Computed values

Within DFT (r2SCAN), a periodically ordered alloy containing 1 Fe_Al per 8 Al lattice sites in aluminium nitride (AlN) (space group P6_3mc) (wurtzite structure, neutral Al7FeN8 cell of symmetry P3m1, in shear on (10-10) along [-12-10], other stresses relaxed) is found to have a distance between the Al-N neighbours that the load stretches most (at 17.5% shear strain) of 1.930 Å, a distance between the Al-N neighbours that the load stretches most (at 21% shear strain) of 1.937 Å, a distance between the Al-N neighbours that the load stretches most (at 22.9% shear strain) of 1.941 Å, a distance between the Al-N neighbours that the load stretches most (at 24.5% shear strain) of 1.944 Å, a distance between the Al-N neighbours that the load stretches most (at 26.2% shear strain) of 1.948 Å and a distance between the Al-N neighbours that the load stretches most (at 28% shear strain) of 1.954 Å.